DFT results

| compound | symmetry | system | functional | remark | result |
|---|---|---|---|---|---|
| SrHN | Pnma | (010) surface, 9.7 Å film | PET-MAD-S 1.6 (machine-learned potential) | - | surface energy 0.9 J/m^2 |
| ZnAg2F5 | Cmcm, orthorhombic | (001) face, d_slab = 10.6 Å | MS-B86bl | doubtful: it includes the strain energy of another functional's geometry | surface energy 0.0 J/m^2 |
| Co6IrTa | P4/mmm, tetragonal | nickel-on-iridium substitution, site fraction 1/4 | r2SCAN+rVV10 | - | density of electronic states g(E) within roughly 0.4 eV on either side of the Fermi level 0.819 states/eV per atom; spin polarization near the Fermi level -57.05 %; net spin magnetic moment per cell 35.11 Bohr magnetons; highest spin moment of any atom 1.824 Bohr magnetons |
| Bi3Sn3Cu4Au2 | P3m1, trigonal | zinc-on-gold substitution (next to 6 Bi and 2 Cu), site fraction 1/6 | DFT-r2SCAN | doubtful | substitution energy 0.3 eV |